DFT results

rhombohedral CdN3O6Rb (space group R3, no. 146) was studied in DFT (PBE), where its mass per unit volume equals 3.34 g/cc, its ΔE vs. competing phases equals 88 meV per atom and its atomization energy per atom equals 3.94 eV per atom.

Within r2SCAN meta-GGA, tetragonal CoMoSi2Zr4 (space group I4/mcm, no. 140) is found to have a mass per unit volume of 6.79 g/cc, a ΔE vs. competing phases of 117 meV per atom, an atomization energy per atom of 5.87 eV per atom and a N(EF) of 0.81 per eV per atom.

γ′-Ni3Ti was studied in r2SCAN meta-GGA, where its mass per unit volume equals 8.16 g/cc, its atomization energy per atom equals 5.11 eV per atom and its N(EF) equals 0.18 per eV per atom.

trigonal Au4Cs4Hg (space group P-3m1, no. 164) was studied in DFT (PBE), where its mass per unit volume equals 5.06 g/cc, its ΔE vs. competing phases equals 58 meV per atom and its atomization energy per atom equals 1.94 eV per atom.

Within r2SCAN meta-GGA, Ir2WGa (space group Pmmn) (no spin) is found to have a mass per unit volume of 18.15 g/cc, an atomization energy per atom of 6.45 eV per atom and a N(EF) of 0.79 per eV per atom.

Within r²SCAN+U, FeP2O4F4 (space group C2) is found to have a mass per unit volume of 2.60 g/cc and a ΔE vs. competing phases of 14 meV per atom.

When LiMn2O4 (Fd-3m) is measured, the density is 4.2 g/cm³ (spinel). cubic spinel LiMn2O4 was studied in DFT (PBE), where its mass per unit volume equals 4.44 g/cc, its ΔE vs. competing phases equals -27 meV per atom, its atomization energy per atom equals 4.99 eV per atom and its N(EF) equals 0.26 per eV per atom.

Within DFT (PBE), hexagonal PRhSc (space group P-62m, no. 189) is found to have a mass per unit volume of 6.50 g/cc, a ΔE vs. competing phases of 10 meV per atom, an atomization energy per atom of 5.74 eV per atom and a N(EF) of 0.81 per eV per atom.